Computed values

formula  symmetry  case  functional  remark  result
Cu(111)/Mo(110)/Cu(111) heterostructure (fcc/bcc/fcc, 2 atomic planes of Mo)  -  written from the bottom layer up, lattice-matched with 10:8:10 surface cells, strains up to 1.1%, close-packed rows misoriented by 6° at the lower interface and 6° at the upper, upper lead a twin of the lower  PBEsol  the same calculation in r2SCAN missed its lab check; an idealized interface  Dupré work of adhesion of the Mo/upper Cu interface 3.72 J/m^2
clean (100)-oriented TiN surface  -  reaction [C6H6N]* + Ru(C6H6)(chd) → [C6H6N]Ru(C6H6)* + chd (Ru(C6H6)(chd) = (benzene)(1,3-cyclohexadiene)ruthenium) at a full inhibitor layer of aniline (bound by aniline → C6H6N* + ½ H2; 4.5 per nm²), less one molecule per cell,, in-plane cell area 1.78 nm²  r2SCAN+rVV10  not checked against measurements; a spectator ligand has slipped on or left its metal; the separated products may be too high  reaction energy from the separated reactants to the separated products 1.15 eV
α-alumina  -  substitutional arsenic on the aluminum site, charge -1, spin 1/2, about C3 symmetry, nucleus: Al with 6 O at 1.89 to 1.95 Å, 3.11 Å from the atom with the most spin  r2SCAN on HSE06 geometries  -  quadrupole coupling constant C_Q(²⁷Al) 1.76 MHz; ∫(ρ↑ − ρ↓) dV over the atom's Voronoi cell -0.001 electrons
dissociation of adsorbed CCCC into 2 adsorbed C2 on Ru(0001)  -  -  r2SCAN+rVV10//rev-vdW-DF2  not checked against measurements  ΔE_rxn (species adsorbed separately) -0.38 eV
vacant O site near the boundary between Al₂O₃ and Al₀.₂₅Ga₀.₇₅N(0001)  -  4.8 Å deep in a-Al₂O₃ on Ga-face Al₀.₂₅Ga₀.₇₅N (0001), interface 1, 3 Al neighbours, Fermi level at the Al₀.₂₅Ga₀.₇₅N valence-band maximum, chemical potential from the O₂ molecule  HISS  one site in one model; a nearby site is lower; a lower state of another sort isn't counted; not converged with the cell's size; a lower structure may be missing; not checked against measurements  defect formation energy E_f for q = +2 0.85 eV
MnP-type NiSi(010)/7 N atoms per nm²/MnP-type NiSi(010) junction  -  bottom-to-top order, close-packed directions parallel  r2SCAN  an idealized interface  Bader net charge per nm² of interface, N -16.2 e/nm²
SrCu2As2  I4/mmm  r2SCAN structure  HSE06 + Boltzmann transport with a constant mean free path  the same calculation in r2SCAN missed its lab check  ordinary R_H at 295 K (H ∥ a, low-field limit, negative if electron-like) 8.97 ×10⁻¹⁰ m³/C; ordinary weak-field Hall coefficient at 295 K with the field along the c axis (negative for electron-like carriers) -1.43 ×10⁻¹⁰ m³/C; ordinary Hall coefficient R_0 in the weak-field limit at 295 K, averaged over directions (negative for electron-like carriers) 5.51 ×10⁻¹⁰ m³/C
aqueous conversion of [In(C6H12NO4)(H2O)3]²⁺ (capped octahedral, singlet, ligand bound by 2 alcohol OH, 1 amine N and 1 carboxyl O, protonated at coordinated alcohol O ×2) to [In(C6H12NO4)(H2O)4]²⁺ (capped trigonal prismatic, singlet, ligand bound by 1 alcohol OH, 1 amine N and 1 carboxyl O, protonated at alcohol O and coordinated alcohol O)  -  balanced by liquid water; ligand, in any protonation state: bicinate  PBE0-D3(BJ)/SMD//B3LYP-D4 with no outer waters  not checked against measurements  standard Gibbs energy difference (products − reactants) at 25 °C 33.1 kJ mol⁻¹
antipolar orthorhombic (Pbca) HfO2 with Fe on 18.8% of the cation sites and compensating vacancies on 4.69% of the O sites  -  stress-free, one quasi-random Hf26Fe6O61 cell  r2SCAN  not checked against measurements  relative energy with respect to the ferroelectric Pca2_1 phase -6.9 meV per formula unit
aluminum  Fm-3m  free-standing [100] NW (diameter 2.35 nm), 109 atoms/cell  r2SCAN  this method missed its lab check on elements' work functions  workfunction ϕ 4.28 eV
β-Si₃N₄(0001) with a mixed termination of 6.0 NH₂ nm⁻² and 6.0 NH nm⁻²  -  etch step (*N)2(*NH)HfF + H2O(g) → (*N)2HfF(OH)···*NH2 (H2O adding across the Hf-N back bond (to *NH); Hf in place of the reacting Si atom; the site also has a dative bond to *NH), A_cell = 1.50 nm²  rev-vdW-DF2//r2SCAN+rVV10  r2SCAN+rVV10 missed its lab check on barriers  reaction barrier measured from the adsorbed initial state 0.47 eV; transition-state energy minus the sum of the isolated reactant energies -0.19 eV; reverse barrier 0.74 eV
gas-phase dissociative electron attachment e⁻ + SiMe(OMe)3 → SiMe(OMe)2 + OCH3⁻  -  -  B2GP-PLYP-D3(BJ)//ωB97X-D3(BJ)  not checked against measurements  thermodynamic energy threshold E_thr at 0 K 3.74 eV